Computed values

Q: What does DFT-r2SCAN give for the La-Ni compound LaNi12 [I4/mmm, #139]?
A: The magnetization M is 0.54 μ_B/atom.

Task: estimate the DFT-PBEsol result for MnBeB3 [P2/m].
Answer: magnetization M 0.00 μ_B/atom

Task: estimate the DFT-r2SCAN result for lithium nickel rhodium hydride (Li2Ni6RhH9) [P-3m1, #164].
Answer: magnetization M 0.00 μ_B/atom

Q: What does DFT-r2SCAN give for scandium titanium nitride (ScTi3N4) [Pm-3m, #221]?
A: The magnetization M is 0.00 μ_B/atom.

Q: What does HSE06+D3 give for ordered Sn0.75Ge0.25S2 [P-3m1, #164]?
A: The magnetization M is 0.00 μ_B/atom.

Task: estimate the DFT-r2SCAN result for tantalum vanadium carbide (TaVC2) [R-3m, #166].
Answer: magnetization M 0.00 μ_B/atom

Q: What does DFT-HSE06 give for GeSiB38As38 [P3]?
A: The magnetization M is 0.00 μ_B/atom.

Task: estimate the DFT-r2SCAN result for Ni3Ga2Al [P-6m2].
Answer: magnetization M 0.00 μ_B/atom

Q: What does DFT-PBEsol give for AlSiCN [P3m1, #156]?
A: The magnetization M is 0.00 μ_B/atom.

Q: What does DFT-r2SCAN give for the Y-Mn-Ga compound YMnGa [P-62m, #189] (remark: the magnetic order is undecided)?
A: The magnetization M is 0.00 μ_B/atom.

Q: What does r²SCAN+rVV10 give for neodymium(III) phosphate [I41/amd, #141] (remark: 4f moments left out)?
A: The magnetization M is 0.00 μ_B/atom.

Task: estimate the DFT-r2SCAN result for CaDy2Ta2WN6 [Cmcm] (remark: 4f moments left out).
Answer: magnetization M 0.00 μ_B/atom

Q: What does DFT-r2SCAN give for PdCu4Cd4In [R3m]?
A: The magnetization M is 0.00 μ_B/atom.

Q: What does DFT-PBEsol give for scandium tungsten carbide (ScW2C3) [P63/mmc, #194]?
A: The magnetization M is 0.00 μ_B/atom.

Q: What does DFT-r2SCAN give for strontium tin oxide (Sr7Sn3O2) [Cmmm, #65]?
A: The magnetization M is 0.00 μ_B/atom.

Task: estimate the DFT-r2SCAN result for barium ruthenium oxide (Ba3Ru4O12) [Im-3m, #229].
Answer: magnetization M 0.00 μ_B/atom

Task: estimate the r²SCAN+rVV10 result for La2SbO [P4/nmm].
Answer: magnetization M 0.00 μ_B/atom

Q: What does HSEsol give for CsPtBS3 [Cmcm, #63]?
A: The magnetization M is 0.00 μ_B/atom.

Task: estimate the DFT-r2SCAN result for the Dy-Ni-Ga compound DyNiGa4 [Cmcm, #63] (remark: 4f moments left out).
Answer: magnetization M 0.00 μ_B/atom

Task: estimate the DFT-HSE06 result for LiZnInWN4 [Pc, #7].
Answer: magnetization M 0.00 μ_B/atom

Task: estimate the DFT-PBEsol result for Sc2Nb2VIn [P4/mmm].
Answer: magnetization M 0.00 μ_B/atom

Task: estimate the DFT-r2SCAN result for Sc2CN [R-3m, #166] (remark: the magnetic order is undecided).
Answer: magnetization M 0.08 μ_B/atom

Task: estimate the DFT-r2SCAN result for CaAg2Si2 [P4/nmm].
Answer: magnetization M 0.00 μ_B/atom

Q: What does DFT-r2SCAN give for germanium ditelluride [I-42d, #122]?
A: The magnetization M is 0.00 μ_B/atom.